First-principles data

BLYP predicts that AgCu2Ga [P4/mmm] has a density of states within about 0.2 eV of the Fermi level of 0.323 states/eV per atom and a mean Fermi velocity of 10.22 10⁵ m/s. DFT-HSE06 gives C3Si5 [R3m] a density of states within about 0.2 eV of the Fermi level of 0.129 states/eV per atom. rev-vdW-DF2 gives Zn2NI [P63/mmc] (at 0.5 GPa) a density of states within about 0.2 eV of the Fermi level of 0.159 states/eV per atom. DFT-HSE06 gives Sn5Si [P-62m] (remark: doubtful) a density of states within about 0.2 eV of the Fermi level of 0.388 states/eV per atom. vdW-DF-cx predicts that LuTi2Ga4 [I4/mmm] (+3.6% uniaxial strain along [001], other dimensions held) has a density of states within about 0.2 eV of the Fermi level of 0.874 states/eV per atom. WC gives YMgGa [P63mc] (at 4 GPa) a density of states within about 0.2 eV of the Fermi level of 0.630 states/eV per atom. DFT-HSE06 predicts that HgPbSn2Te4 [P2/m] (remark: doubtful) has a density of states within about 0.2 eV of the Fermi level of 0.216 states/eV per atom. HSEsol+SOC predicts that La3In2 [Immm] (-1.2% biaxial strain in the (010) plane) has a density of states within about 0.2 eV of the Fermi level of 0.595 states/eV per atom, an energy relative to the unstrained cell of 2.326 meV/atom and a mean in-plane stress, positive in tension of -1.026 GPa. DFT-HSE06 predicts that Cu2Al3 [P-3m1] (-1% uniaxial strain along [11-20]) has a density of states within about 0.2 eV of the Fermi level of 0.204 states/eV per atom, an energy relative to the unstrained cell of 0.600 meV/atom and a uniaxial stress, positive in tension of -1.095 GPa. r2SCAN+SOC predicts that Mg2Y3Zn [P-3m1] has a density of states within about 0.2 eV of the Fermi level of 1.031 states/eV per atom. DFT-HSE06 gives BaRu2Sn [R-3m] a density of states within about 0.2 eV of the Fermi level of 0.380 states/eV per atom, a spin polarisation near the Fermi level of 66.12 % and a largest spin moment on one atom of 0.907 μB. MS-B86bl predicts that Hf2S (dihafnium sulfide) [P63/mmc] (+1.5% biaxial strain in the (0001) plane, other dimensions held) has a density of states within about 0.2 eV of the Fermi level of 0.427 states/eV per atom, an energy relative to the unstrained cell of 7.310 meV/atom and a mean in-plane stress, positive in tension of 4.177 GPa.